HSE06 gives Cs2AgFe3F12 (P-1) a largest sphere-integrated Fe moment magnitude of 4.08 Bohr magnetons and a largest sphere-integrated F moment magnitude of 0.14 Bohr magnetons.

r2SCAN+rVV10 predicts that InAsSe3S (P1) has a Bader volume averaged over In sites of 20.3 Å3, a Bader volume averaged over As sites of 16.8 Å3, a Bader volume averaged over Se sites of 33.1 Å3 and a Bader volume averaged over S sites of 30.3 Å3.

r2SCAN+rVV10 gives BaSn3Sb2 (C2/m) an intraband plasma frequency of 2.72 eV, an RMS Fermi velocity of 4.90 ×10⁵ m/s, a ρλ of 35.7 ×10⁻¹⁶ Ω m², a ħω_p,min of 1.62 eV, a largest principal value of ωp of 3.30 eV and a figure of merit ρλ along the optimal transport axis of 25.6 ×10⁻¹⁶ Ω m².

r2SCAN+U predicts that La3CoAl2O9 (P-3m1) has a single-crystal elastic constant C11 of 407 GPa, a single-crystal elastic constant C12 of 122 GPa, a single-crystal elastic constant C13 of 113 GPa, a single-crystal elastic constant C33 of 416 GPa, a single-crystal elastic constant C44 of 135 GPa and a single-crystal elastic constant C14 of 11.5 GPa.

r2SCAN gives La5CoSn2 (Pbam) a maximum integrated spin magnetization within an atomic sphere of 0.58 Bohr magnetons and a min E(other magnetic orders) − min E(altermagnetic orders) of -14 meV per magnetic atom.

r2SCAN+rVV10 gives K2TbErSe4 (P2/m) a volume of 28.3 Å3/atom.

r2SCAN predicts that Sc4CoRh2Zn (R-3m) has a bulk modulus B of 116 GPa.

r2SCAN+rVV10 gives Na3NpO4(OH)2·6H2O (C2/c) a main component Vzz of the EFG tensor at Np of -71.2 ×10²¹ V/m² and an electric field gradient asymmetry η at the neptunium nucleus of 0.47.